Simulation summary

At the r2SCAN+rVV10 with HSE06 band edges level, the cubic Xe(111)/rhombohedral YOF(0001) interface shows a valence band offset ΔE_v (positive if lower in YOF) of -0.49 eV and a conduction band offset ΔE_c (positive if lower in YOF) of -0.18 eV.
At the r²SCAN level, a crystalline HfW electrode on a-HfO2 (remark: a learned potential made the glass; this method failed its lab check) shows a Φ_m,eff of 3.624 eV.